Computed values

At the PBE0 level, Ag₄BiNa₂NbTe₈ (Amm2) (remark: doubtful: the step to a band edge, which was taken from another method's bands, may not hold here) shows a calculated E_gap of 0.00 eV.

At the HSE06@PBE level, the (110) surface of zinc-blende GaAs (F-43m) (14.2 Å film) shows a calculated E_gap of 1.31 eV. As measured, bulk GaAs (F-43m) has a band gap of 1.43 eV (bulk).

At the PBEsol+D3(BJ) level, Cd₆Hg₅MgS₆Te₆ (P31m) shows a calculated E_gap of 0.00 eV.

According to HSE06@PBE, an ultrathin sheet of 3R-MoS₂ (R3m) (layer count 1) has a calculated E_gap of 2.30 eV.